attack of aqueous F⁻, accompanied by NH₄⁺, that breaks the Si–Si bond of the Si cluster model Si(OH)₃-SiH₃, explicit solvation by 3 extra waters, 1 molar etchant in preassociated form, associative channel by PBE0-D3(BJ)/SMD//B3LYP-D4 (remark: this method missed its lab check) => Gibbs free energy change from the separated reactants to the product complex at 25 °C -76.4 kJ/mol
MoO₂Cl₂* dissociation to MoOCl₂* + O* on H/Mo(321) with 10.8 H atoms/nm², surface cell area 1.11 nm² by harmonic transition-state theory on optB88-vdW//rev-vdW-DF2 (remark: the same calculation in rev-vdW-DF2 missed its lab check on clean surfaces' barriers; the layer rearranges into a higher form than its reference, and a lower one may exist; may be too fast, as any rise to the separated fragments isn't counted) => log10(sr) at 300 °C, with sr the reactive sticking coefficient without blocking by the layer 0.0
lone Ni adatom on H/Si(111) with every first-layer Si atom bearing one H by DFT (PBEsol) (remark: the same calculation in r2SCAN+rVV10 missed its lab check on metal adatoms; the adatom is metastable, as it's lower once it enters or rearranges the surface; it lies within the top layers, so is no ordinary adatom) => energy change on adsorbing an isolated atom on the surface (negative if bound) -4.909 eV
reaction of the OH⁻ anion with GeH(SiH₃)F–SiH₃ (model compound for SiGe) that cleaves the Ge–Si linkage in water, associative attack at 1 molar etchant, with 3 more water molecules included explicitly by LC-ωPBE-D3(BJ)/SMD//B3LYP-D4 (remark: this method missed its lab check; the change with temperature is unreliable; rough, as its top isn't a saddle; a lower path may exist; ωB97M-V's barriers for Ge and SiGe are far above those from measured etch rates) => log₁₀(k_TST/s⁻¹) per bond (80 °C, [etchant] = 1 M) -13.2
H₂O on α-cristobalite SiO₂ (101) with 4.9 F per square nanometre, 0.61 intact molecules per nm² by r2SCAN+rVV10 (remark: not checked against measurements) => electronic adsorption energy ΔE_ads, exothermic negative -0.35 eV
clean Ru(0001) surface, band of the C-H stretch of CH3 bonded to Ru and Si (the 3rd highest in wavenumber of 3 such; one mode per cell) at the reacting site before the step Cl* + SiMe3* → SiMe3Cl (earlier: SiMe3Cl dissociates at its bond to Cl), cell area 1.0 nm² by rev-vdW-DF2 (remark: not checked against measurements) => IR intensity per cell with the field normal to the surface 0.1 km/mol
low-density amorphous InGaZnO₄ (mass density 5.24 g/cm³) containing an O_i defect, charge -2, as an oxide ion, with O bonded to Zn at 2.03 Å, Zn at 2.04 Å, In at 2.24 Å, In at 2.37 Å by r2SCAN meta-GGA (remark: a learned potential made the glass) => maximum harmonic wavenumber ν̃_max of the defect atoms, host held fixed 423 cm⁻¹, QTAIM charge of that O atom -1.30 e
MgSiO₃ in the amorphous state, reaction Si-O + HF → Si-F + H-O of one molecule with one Si-O bond, at one 1.62 Å bond picked as typical, with the attacked Si bonded to 4 O, and the leaving O to 1 Si and 2 Mg at angles of 98° and 130° to the bond, at the transition state by r2SCAN+rVV10 (remark: a learned potential made the glass; other bonds change too; the highest of 2 saddles) => Bader charge on Si at the site of attack 3.24 e, q_Bader(leaving O) -1.45 e, net atomic charge of the molecule's F from Bader analysis -0.90 e, atoms-in-molecules (AIM) net charge of the transferred hydrogen 0.63 e
Al₂O₃ in the amorphous state, one Kr atom, most stable site in a single supercell, center 2.48 Å from the nearest unperturbed host atom, shortest guest–host distance d(Kr–O) = 2.71 Å, static by r2SCAN+rVV10 (remark: a learned potential made the glass) => maximum guest harmonic frequency in the frozen-host approximation 160 cm⁻¹, rigid-host harmonic frequency ω of guest mode 2 (in descending order of frequency) 120 cm⁻¹, 3rd highest harmonic frequency of the guest (host atoms fixed) 110 cm⁻¹
CH adlayer on the Si/Ti-terminated Ti₅Si₃(0001) surface, surface cell area 1.44 nm² by optB88-vdW//rev-vdW-DF2 (remark: not checked against measurements; its magnetic state may differ from rev-vdW-DF2's; the program warned about an electronic state) => mean reaction energy per adsorbate for forming the adlayer from CH₄(g) and H₂(g), at 2.8 nm⁻² 0.50 eV, mean reaction energy per adsorbate for forming the adlayer from CH₄(g) and H₂(g), at 4.2 nm⁻² 0.69 eV, mean reaction energy per adsorbate for forming the adlayer from CH₄(g) and H₂(g), at 6.3 nm⁻² 0.88 eV, mean reaction energy per adsorbate for forming the adlayer from CH₄(g) and H₂(g), at 8.3 nm⁻² 1.08 eV
wurtzite GaN, O atom occupying a N lattice site, atoms exchanged with reservoirs of the pure elements by r2SCAN with HSE06 band edges (remark: not checked against measurements) => ΔHf (EF = E_VBM + Eg/2) -2.49 eV, preferred defect charge q with the electron chemical potential at mid-gap 1 e
gaseous ZnC9H21NO, the monomer of Zn2(C7H16NO)2(Et)2 (C7H16NO has SMILES CN(C)CCC(C)(C)[O-]), from the crystal with space group P21/c, 2 formula units per primitive cell by rev-vdW-DF2 => permanent dipole moment 3.79 D, lowest harmonic vibrational frequency 34 cm⁻¹